First-principles data

W3In [Pm-3n] was studied in HSE06, where its Poisson's ratio (Hill) equals 0.299, its isotropic aggregate V_P equals 5.017 km s⁻¹, its polycrystalline shear wave velocity equals 2.685 km s⁻¹ and its Debye temperature from elastic constants equals 350.4 K.